Task: estimate the r²SCAN+rVV10 result for tetragonal BaSe$_3$ (001) deposited on monoclinic HfZrO$_4$ (001) [ferroelectric hafnia (100)].
Answer: ideal work of separation 0.552 J m⁻², minimum atom–atom distance between film and substrate 2.59 Å and interfacial dipole energy -0.184 eV

Task: estimate the r²SCAN+rVV10 result for cubic Fe (110) deposited on ReO3-type ScF$_3$ (110) (remark: this method failed a lab check: work of separation).
Answer: ideal work of separation 0.819 J m⁻²

Q: What does r²SCAN+rVV10 give for rhombohedral Ga$_2$O$_3$ (10-11) deposited on β-TeO$_3$ (10-11), coincidence cell 3?
A: The ideal work of separation is 2.82 J m⁻², the minimum atom–atom distance between film and substrate is 1.84 Å and the interfacial dipole energy is -1.15 eV.

Q: What does r²SCAN+rVV10 give for W(110) on TaN-ended Ta2N(−12−11) (ε-Fe2N structure)?
A: The ideal work of separation is 4.82 J m⁻², the interfacial work of adhesion (bounded above by 2γ of the metal) is 4.82 J m⁻², the contact angle θ is 76.5 degrees and the interfacial separation is 2.28 Å.

Task: estimate the r²SCAN+rVV10 result for cubic GaSb (110) deposited on rhombohedral RbTmO$_2$ (10-14).
Answer: ideal work of separation 0.493 J m⁻², minimum atom–atom distance between film and substrate 1.88 Å and interfacial dipole energy 2.31 eV

Q: What does r²SCAN+rVV10 give for trigonal SnS$_2$ (0001) deposited on hexagonal MoSe$_2$ (0001), coincidence cell 2?
A: The ideal work of separation is 0.264 J m⁻², the minimum atom–atom distance between film and substrate is 3.48 Å and the interfacial dipole energy is 0.249 eV.

Task: estimate the r²SCAN+rVV10 result for face-centered cubic Au (100) deposited on zircon-type ZrSiO$_4$ (110) (remark: this method failed a lab check: work of separation).
Answer: ideal work of separation 0.490 J m⁻²

Task: estimate the r²SCAN+rVV10 result for cubic NaCl (100) deposited on monoclinic NdS$_2$ (100), coincidence cell 3.
Answer: ideal work of separation 0.241 J m⁻², minimum atom–atom distance between film and substrate 3.14 Å and interfacial dipole energy -0.706 eV

Q: What does r²SCAN+rVV10 give for I-42d AgInS2(101) on P2/c ScNbO4(010)?
A: The ideal work of separation is 0.547 J m⁻², the minimum atom–atom distance between film and substrate is 2.15 Å and the interfacial dipole energy is 0.759 eV.

Q: What does r²SCAN+rVV10 give for rhombohedral Y$_2$C (0001) deposited on ζ-Fe2N-type W$_2$C (101)?
A: The ideal work of separation is 3.35 J m⁻², the minimum atom–atom distance between film and substrate is 2.54 Å and the contact potential difference (CPD) is -0.411 eV.

Task: estimate the r²SCAN+rVV10 result for P63/mmc Ti(0001) on R-3c InF3(01-12), fit 2 (remark: this method failed a lab check: work of separation).
Answer: ideal work of separation 4.14 J m⁻²

Q: What does r²SCAN+rVV10 give for cubic CaF$_2$ (111) deposited on monoclinic PrNbO$_4$ (110), coincidence cell 2?
A: The ideal work of separation is 0.734 J m⁻², the minimum atom–atom distance between film and substrate is 2.39 Å and the interfacial dipole energy is 0.622 eV.

Task: estimate the r²SCAN+rVV10 result for R-3m CuAlO2(01-12) on R-3m CuCrO2(1-102).
Answer: ideal work of separation 2.72 J m⁻², minimum atom–atom distance between film and substrate 1.88 Å and interfacial dipole energy 0.119 eV

Task: estimate the r²SCAN+rVV10 result for R-3c Ga2O3(01-12) on Pnna SnWO4(010).
Answer: ideal work of separation 0.887 J m⁻², minimum atom–atom distance between film and substrate 2.19 Å and interfacial dipole energy 0.521 eV

Task: estimate the r²SCAN+rVV10 result for tetragonal ZnF$_2$ (110) deposited on cubic Ge (110), coincidence cell 2.
Answer: ideal work of separation 1.09 J m⁻², minimum atom–atom distance between film and substrate 1.92 Å and interfacial dipole energy 0.794 eV

Q: What does r²SCAN+rVV10 give for orthorhombic GdScO$_3$ (001) deposited on cubic Ge (110)?
A: The ideal work of separation is 1.56 J m⁻², the minimum atom–atom distance between film and substrate is 1.93 Å and the interfacial dipole energy is -1.40 eV.